Calculated properties

rev-vdW-DF2 run on SiH3SiH2 adsorbed on Ir(111) precovered with 2.5 Me-amd per nm², 1.61 nm² cell, Me-amd: N,N'-dimethylacetamidinate (remark: a bond is so stretched that an adsorbate may be little more than its pieces) finished: closest Si(ads)–Ir(surf) contact = 2.33 Å, closest H(ads)–Ir(surf) contact = 1.63 Å, length of the longest Si-H bond within the adsorbed species = 1.51 Å, silicon–silicon bond length in the adsorbate = 2.36 Å
rev-vdW-DF2 run on SiH3SiHSiH3 adsorbed on Si-terminated IrSi(011) (axes b < a < c) precovered with 4.4 PF3 per nm², lateral cell area: 1.57 nm² (remark: an adsorbate has partly split) finished: closest Si(ads)–Ir(surf) contact = 2.38 Å, shortest bond from adsorbate Si to surface Si = 2.51 Å, closest H(ads)–Si(surf) contact = 1.70 Å, length of the longest Si-H bond within the adsorbed species = 1.63 Å, maximum Si-Si bond length within the adsorbate = 2.75 Å